First-principles data

## Ac₂B₃Na₃O₉ (space group Amm2)
DFT (r2SCAN) results
hole mass (along a): 2.6 m_e
hole mass (along b): 8.2 m_e
hole mass (along c): 14 m_e